Calculated properties

Q: What does DFT-HSE06 give for AuLi$_2$Sn$_2$ (space group I4$_1$/amd)?
A: The density of states within about 0.2 eV of the Fermi energy is 0.234 states/eV per atom.

Q: What does r2SCAN+D3(BJ) give for Mo$_3$S$_6$Se$_2$Ti (space group Pmm2)?
A: The lattice constant a is 3.231 Å, the cell length b is 12.34 Å and the unit cell dimension c is 5.639 Å.

Q: What does DFT-HSE06 give for Co incorporated on the Cu sublattice (Co$_{\mathrm{Cu}}$) in Al$_6$CuIr (space group P4/mmm) (1 in 4)?
A: The substitutional energy is -0.2 eV.

Task: estimate the PET-OMat-S (machine-learned potential) result for a C$_2$N$_2$Nb$_3$Ti(100) slab (space group I4/mmm) (8.8 Å film).
Answer: γ$_{surf}$ 1.0 J/m^2